Simulation summary

clean h-La₂O₃(0001) surface, band of the La-O stretch of O bonded to Hf and two La (mixed with the Hf-Cl stretch of Cl bonded to Hf; one mode per cell) at the reacting site after the step HfCl4 → HfCl3* + Cl*, simulation cell of 1.2 nm²
functional: r2SCAN+rVV10
remark: other bonds also changed, which the equation doesn't show; the product may have lower forms; less sure, as it couples to atoms that were held
band composition (share of the assigned motion): 56 %

β-Si3N4(0001) with 6.0 NH2 and 6.0 NH per nm², band of the skeletal bend at CH bonded to two C and Ru (mixed with the antisymmetric Ru-C stretch of CH bonded to two C and Ru; the lower in wavenumber of 2 such; 2 modes per cell) at the reacting site after the step N-H* + RuCp2 → N-Ru(C5H5)* + CpH, 1.5 nm² cell
functional: r2SCAN+rVV10
remark: the product may have lower forms
band composition (share of the assigned motion): 59 %

α-cristobalite SiO2(101) with 4.9 single silanols per nm², band of the bend of OH bonded to Hf and Si (mixed with the O-C stretch of CH3 bonded to O; one mode per cell) at the reacting site after the step O-Hf(OMe)3* + H2S → O-Hf(OMe)2(SH)* + MeOH (earlier: Hf(OMe)4 monomer binds at O-H and loses OMe as MeOH), 1.6 nm² cell
functional: r2SCAN+rVV10
remark: the product may have lower forms
band composition (share of the assigned motion): 61 %

(2×2)-O/Ir(111), 0.25 ML in fcc hollow sites, band of the skeletal bend at CH bonded to two C and Ru (mixed with the antisymmetric Ru-C stretch of CH bonded to two C and Ru; the 3rd highest in wavenumber of 3 such; 2 modes per cell) at the reacting site after the step Ru(EtCp)2 → C14H17Ru* + H* (Ru(EtCp)2 dissociates at a C-H bond of an ethyl's CH3), simulation cell of 1.0 nm²
functional: r2SCAN+rVV10
remark: the product may have lower forms
band composition (share of the assigned motion): 58 %

fully OH-passivated Si(111) (one group on each first-layer atom), band of the Hf-Cl stretch of Cl bonded to Hf (mixed with the motion of the slab's own bonds; 2 modes per cell) at the reacting site after the step O-H* + HfCl4 → O-HfCl3* + HCl, simulation cell of 1.2 nm²
functional: r2SCAN+rVV10
remark: an idealized termination; the product may have lower forms; less sure, as it couples to atoms that were held
band composition (share of the assigned motion): 59 %

pristine Ru(0001), band of the bend of CH bonded to two C (mixed with the bend of CH bonded to two C and Ru; one mode per cell) at the reacting site before the step C5H5* + H* → CpH (earlier: CpH dissociates at a bond to H), simulation cell of 1.0 nm²
functional: r2SCAN+rVV10
band composition (share of the assigned motion): 57 %

bare MgO(100) surface with no adsorbates, band of the rock of CH3 bonded to Mg and Si (mixed with the rock of CH3 bonded to Si; the lower in wavenumber of 2 such; 2 modes per cell) at the reacting site after the step SiMe3(NMe2) → SiMe3* + NMe2*, simulation cell of 1.4 nm²
functional: r2SCAN+rVV10
remark: the product may have lower forms
band composition (share of the assigned motion): 49 %

bare Mo(110), band of the rock of CH3 bonded to Mo and Si (the 2nd highest in wavenumber of 3 such; 2 modes per cell) at the reacting site after the step SiHMe3 → SiMe3* + H*, 1.1 nm² cell
functional: r2SCAN+rVV10
remark: the product may have lower forms
band composition (share of the assigned motion): 74 %

H-terminated diamond(111) (one H per surface C atom), band of the torsion of CH3 bonded to N (the higher in wavenumber of 2 such; 3 modes per cell) at the reacting site after the step C-H* + Hf(NMe2)4 → C-Hf(NMe2)3* + HNMe2, simulation cell of 0.9 nm²
functional: r2SCAN+rVV10
remark: the product may have lower forms
band composition (share of the assigned motion): 72 %

amorphous HfO₂ surface with 6.7 OH groups per nm², band of the bend of OH bonded to Hf (mixed with the bend of OH bonded to two Hf; Hf-O stretch of OH bonded to two Hf; the lower in wavenumber of 2 such; one mode per cell), simulation cell of 1.2 nm²
functional: r2SCAN+rVV10
remark: one small patch, and a learned potential made the glass
band composition (share of the assigned motion): 48 %

clean (001) facet of m-WO₃, band of the W-O stretch of O bonded to Mo and W (mixed with the Mo-O stretch of O bonded to Mo and W; Mo-Cl stretch of Cl bonded to Mo; one mode per cell) at the reacting site after the step MoO2Cl2 → MoO2Cl* + Cl*, simulation cell of 1.1 nm²
functional: r2SCAN+rVV10
remark: the product may have lower forms; less sure, as it couples to atoms that were held
band composition (share of the assigned motion): 65 %

bare TiN(100), band of the Mo-Cl stretch of Cl bonded to Mo and Ti (mixed with the motion of the slab's own bonds; 2 modes per cell) at the reacting site after the step MoO2Cl2 → MoO2Cl* + Cl*, 1.2 nm² cell
functional: r2SCAN+rVV10
remark: the product may have lower forms; less sure, as it couples to atoms that were held
band composition (share of the assigned motion): 35 %

amorphous InGaZnO₄ surface with 6.9 OH groups per nm², band of the rock of CH3 bonded to C (mixed with the O-C stretch of CH2 bonded to C and O; C-C stretch of CH3 bonded to C; the 2nd highest in wavenumber of 3 such; 3 modes per cell) at the reacting site after the step O-H* + Si(OEt)4 → O-Si(OEt)3* + EtOH, simulation cell of 1.2 nm²
functional: r2SCAN+rVV10
remark: one small patch, and a learned potential made the glass; the product may have lower forms
band composition (share of the assigned motion): 53 %

AlN(10-10), with one NH2 on each top Al and one H on each top N, band of the symmetric Si-C stretch of CH3 bonded to Si (mixed with the Al-N stretch of NH bonded to Al and Si; Si-N stretch of NH bonded to Al and Si; the lower in wavenumber of 2 such; one mode per cell) at the reacting site after the step N-H* + SiMe3(NMe2) → N-SiMe3* + HNMe2, 0.9 nm² cell
functional: r2SCAN+rVV10
remark: the product may have lower forms; less sure, as it couples to atoms that were held
band composition (share of the assigned motion): 23 %

pristine Al(111), band of the antisymmetric deformation of CH3 bonded to Si (mixed with the antisymmetric deformation of CH3 bonded to Al; 4 modes per cell) at the reacting site after the step SiMe3* → SiMe2* + Me* (earlier: SiMe3(NMe2) dissociates at its bond to NMe2), simulation cell of 1.1 nm²
functional: r2SCAN+rVV10
remark: the product may have lower forms
band composition (share of the assigned motion): 71 %

Si₀.₅Ge₀.₅(100) with every dimer's Si capped by OH and its Ge by H, the OH groups on alternate sides of the row, band of the skeletal bend at Hf bonded to three N and O (mixed with the torsion of CH3 bonded to N; skeletal bend at N bonded to two C and Hf; one mode per cell) at the reacting site after the step O-H* + Hf(NMe2)4 → O-Hf(NMe2)3* + HNMe2, simulation cell of 1.2 nm²
functional: r2SCAN+rVV10
remark: one random arrangement of the alloy; the product may have lower forms
band composition (share of the assigned motion): 30 %